BeSr$_{2}$Sb$_{2}$ (Ibam) was studied in HSE06 with spin-orbit coupling where it matters, where its effective mass of electrons equals 0.69 m_e. Within r2SCAN meta-GGA, LuY(BO3)2 (R-3) is found to have an effective mass of electrons of 1.18 m_e. Within r2SCAN+rVV10, Ag$_{2}$BaS$_{2}$ (P$\bar{3}$m1) is found to have an effective mass of electrons of 0.22 m_e. K2O2 (Immm) was studied in r2SCAN meta-GGA, where its effective mass of electrons equals 0.81 m_e. Within r2SCAN+D4, NeAs2 (P63/mmc) is found to have an effective mass of electrons of 0.33 m_e. Tl2CaZrS4 (C2/c) was studied in r2SCAN meta-GGA, where its effective mass of electrons equals 1.94 m_e. Within r2SCAN meta-GGA, ZnMg$_{2}$O$_{3}$ (P$\bar{3}$m1) is found to have an effective mass of electrons of 0.35 m_e. beta-SnS was studied in r2SCAN meta-GGA, where its effective mass of electrons equals 0.20 m_e. In experiments on SnS (Pnma), the electron mass is 0.45 m_e (density-of-states, approximate). Within r2SCAN meta-GGA, GaZn$_{2}$LiO$_{4}$ (Pc) is found to have an effective mass of electrons of 0.32 m_e. Rb2PbSnBr6 (Fm-3m) was studied in r2SCAN+rVV10, where its effective mass of electrons equals 0.25 m_e. rock-salt MnTe (Fm-3m) was studied in r2SCAN+rVV10, where its effective mass of electrons equals 0.29 m_e. TlSbS2 (R-3m) was studied in r2SCAN meta-GGA, where its effective mass of electrons equals 0.20 m_e. Mg4ScPS4 (P42/m) was studied in r2SCAN meta-GGA, where its effective mass of electrons equals 1.00 m_e. TlLuO2 (R-3m) was studied in r2SCAN meta-GGA, where its effective mass of electrons equals 0.54 m_e. Within r2SCAN+U+rVV10, MnLi$_{2}$Br$_{4}$ (Cmmm) is found to have an effective mass of electrons of 1.89 m_e. LaTeCl (Pnma) was studied in r2SCAN meta-GGA, where its effective mass of electrons equals 0.51 m_e. Ga$_{2}$CuAgSe$_{4}$ (I$\bar{4}$) was studied in r2SCAN meta-GGA, where its effective mass of electrons equals 0.10 m_e. Au$_{2}$HgI$_{4}$ (C222) was studied in r2SCAN+rVV10, where its effective mass of electrons equals 0.37 m_e. Within r2SCAN meta-GGA, InGaS3 (Cmc21) is found to have an effective mass of electrons of 0.27 m_e. CaPbTeO6 (P312) was studied in r2SCAN meta-GGA, where its effective mass of electrons equals 0.44 m_e. Within r2SCAN+rVV10, TlOCl (R$\bar{3}$m) is found to have an effective mass of electrons of 0.21 m_e. Within r2SCAN+rVV10, MgCu$_{2}$Te$_{2}$ (P$\bar{3}$m1) is found to have an effective mass of electrons of 0.21 m_e. Within r2SCAN+rVV10, Ba2Ag2Te3 (R-3m) is found to have an effective mass of electrons of 0.53 m_e. Within r2SCAN meta-GGA, YZnPO (R-3m) is found to have an effective mass of electrons of 0.87 m_e.